First-principles data

Formula & Space group & Case & Theory & Result \\
\hline
Fe3NbO6 & Cc & (010) surface & r2SCAN & surface energy σ 1.27 J/m^2 \\
Cr2NiIn & C2/m, monoclinic & - & r2SCAN & volumetric mass density 7.52 g/cm³; ΔE vs. competing phases 102 meV per atom; atomization energy per atom 3.52 eV per atom; density of states at the Fermi level 0.32 per eV per atom \\
BeSeO4 & I-4 & (100) surface & r2SCAN & ionization potential 9.18 eV \\
La2Dy2Mg2InAl & P-4m2 & - & r2SCAN & E_form -0.35 eV per atom \\
Fe9F31 & P-3m1, trigonal & - & r2SCAN+U & atomic volume 13.2 Å³ per atom \\
Be4Al5V3O16 & Pm, monoclinic & - & r2SCAN+U & E_form -3.07 eV per atom \\
Te2Se2O3 & P212121 & - & r2SCAN+rVV10 & E_form -0.65 eV per atom \\
Ge5SiO12 & P-1, triclinic & - & r2SCAN & compression modulus 263 GPa \\
BaAgCuSiSe4 & I-4, tetragonal & - & DD-r2SCANH with spin-orbit coupling & calculated bandgap energy 1.77 eV \\
Ta3W (112) & P4/mmm, tetragonal & - & r2SCAN & surface energy σ 2.98 J/m^2 \\
Pt4Ga7 & Fd-3m & - & r2SCAN & net magnetic moment μ 0.00 μ_B/atom \\
Cu3VO3 & P21, monoclinic & - & r2SCAN+U & atomic volume 12.5 Å³ per atom \\